Calculated properties

Calculations on a surface Ru atom (bonded to 6 Al and 4 Ru, and to S and O of the adsorbate; 0.1 Å above the adsorbate-free surface's top heavy atom) beside reacted SOCl2 (split into OS (on Al and Ru) and 2 × Cl (on Al and Ru)) on clean (110) surface of RuAl (adsorbed at an areal density of 1.00/nm²) with r2SCAN ΔSCF on r2SCAN+rVV10 geometries (remark: its lab check passed, but had no case like this; other products may be lower) yield a binding energy offset of the ruthenium 3d5/2 photoemission peak from the substrate's own peak of 0.39 eV, an initial-state contribution to the Ru 3d5/2 core-level shift relative to the substrate peak of 0.41 eV and a ΔBE_final(Ru 3d5/2) vs. substrate peak of -0.02 eV.